Compound, Space group, Case, Theory, Calculated minimum direct band gap [eV]
strontium tungstate(010), "P2/c, No. 13", 17.3 Å thick, r²SCAN, 3.903